ordered Cs₀.₅Rb₀.₅SrP (P4mm) by r2SCAN meta-GGA => calculated min. direct gap 1.655 eV
InSnSb2 (R-3m) by DFT-LDA (remark: doubtful: it includes the strain energy of another functional's geometry) => E_f 0.0 eV/atom
YSc2InN (P4/mmm) by DFT-LDA => E_f -1.3 eV/atom
Rb3ScBr6 (R-3) by DFT (PBEsol) => frequency of the lowest Γ-point optical mode (negative values denote imaginary frequencies) 35.26 cm⁻¹, direction-averaged optical dielectric constant 2.954, n∞ (orientational average) 1.719, optical anisotropy Δn (ne − no) 0.025
Ba₂SbO₆ (Fm3̄m) by r²SCAN+rVV10 => calculated electronic band gap 0.0 eV
Li2TlBiO4 (I-42m) by MACE-MPA-0 (machine-learned potential) => bulk modulus B0 51 GPa
ordered ZrIn₀.₅Al₀.₅ (P4/mmm), +1% (100) biaxial strain by r2SCAN meta-GGA => lattice parameter c 8.793 angstrom, theoretical density 6.458 g/cm³, mean NN distance 2.998 angstrom, shortest Zr nearest-neighbour distance 2.979 angstrom, longest Zr bond length in the first coordination shell 3.213 angstrom, out-of-plane strain ε⊥ for the (100) orientation -0.601 %
ordered Y₂Se₀.₅S₂.₅ (P1̄) by r2SCAN meta-GGA => theoretical density 3.723 g/cm³, mean NN distance 2.716 angstrom, cell length a 6.814 angstrom, unit cell dimension b 6.841 angstrom, lattice parameter c 6.859 angstrom, mean separation ⟨d⟩ between selenium and its 4 closest neighbors 2.861 angstrom
RhMo (P6̄m2) by DFT (PBEsol) => elastic Debye temperature θD 449.2 K
BiMgCaCl (R3̄m) by HISS+SOC => calculated electronic band gap 1.5 eV
SnAgPt₂ (Fm3̄m) by DFT (PBEsol) (remark: doubtful: the cell is unstable against strain in DFT) => elastic constant C11 162.4 GPa, elastic constant C12 193.2 GPa, elastic constant C44 67.03 GPa
ordered AlP₀.₃₇₅As₀.₅Sb₀.₁₂₅ (Pm) by HSE06 hybrid DFT => calculated electronic band gap 1.3 eV
ordered Hf₀.₅Zr₀.₅GeO₄ (I4̄m2), +3% (100) biaxial strain by ωB97X => calculated min. direct gap 11.00 eV
GaAl2As2Sb (I-4m2), +2.25% uniaxial strain along [100], other dimensions held by r2SCAN meta-GGA => elastic strain energy 4.752 meV/atom, stress along the uniaxial loading direction (positive for tension) 2.701 GPa
TiZn2Ge (P4/mmm), on the lattice of HfZn2Ge by DFT (PBEsol) => DOS within ~0.2 eV of EF 0.403 states/eV per atom, average vF 5.468 10⁵ m/s, isotropically averaged Drude plasma energy 5.092 eV, basal-plane Drude plasma energy ħω_p 5.215 eV, c-axis Drude plasma frequency 4.835 eV, ρ × λ (directional average) 13.73 10⁻¹⁶ Ω m²
CsHS₃ (P2₁) by DFT (PBEsol) => Voigt–Reuss–Hill shear modulus 4.77 GPa, Young's modulus (Voigt–Reuss–Hill average) 12.49 GPa, isotropic Poisson ratio (VRH) 0.308, speed of sound (longitudinal, polycrystalline) 2.453 km/s, polycrystalline transverse sound velocity 1.292 km/s
Sc₃RbK₂S₆ (Cm) by r2SCAN meta-GGA => hole effective mass (harmonic mean over directions) 0.617 m_0
SnGe₇Si₄ (P3m1) by PET-MAD-S 1.6 (machine-learned potential) (remark: without LO-TO splitting) => highest-frequency Γ mode without LO–TO splitting 398 cm⁻¹
In₅As₃SO₂ (Pmm2) by PET-OMat-S (machine-learned potential) => volume per atom 27 Å³/atom
Zn₃Au₂La (P6/mmm), fixed LaRh₂Zn₃ cell by rev-vdW-DF2 => calculated electronic band gap 0.0 eV
Heusler MgInPd₂ by SCAN => DOS within ~0.2 eV of EF 0.360 states/eV per atom, average vF 9.990 10⁵ m/s
SnGaTi₄ (C2/m) by DFT (PBEsol) => speed of sound (longitudinal, polycrystalline) 5.812 km/s, polycrystalline transverse sound velocity 3.188 km/s, elastic Debye temperature θD 413.3 K
IrTaGe (P6̄2m), fixed TaNiGe cell by HSE06 hybrid DFT => DOS within ~0.2 eV of EF 0.620 states/eV per atom
Sn₂NiLaGe (I4mm) by DFT (PBEsol) => E_f -0.6 eV/atom